Calculated properties

formula, space group, method, calculated band gap [eV]
Cs2Pd3Te4, Fmmm, hybrid DFT (HSE06), 1.16
NaLiFe2P2, P4mm, hybrid DFT (HSE06), 0.66
RbPuGe2Cl8, #2, hybrid DFT (HSE06), 3.31
Cs2Ag2MgBr6, #166, hybrid DFT (HSE06), 3.17
Tl2MnCl5, Cm, hybrid DFT (HSE06), 1.91
WZn7, #225, DFT (r2SCAN), 0.00
C10H10MnN4O10, #14, hybrid DFT (HSE06), 3.38
HfTi4N6, #63, hybrid DFT (HSE06), 0.00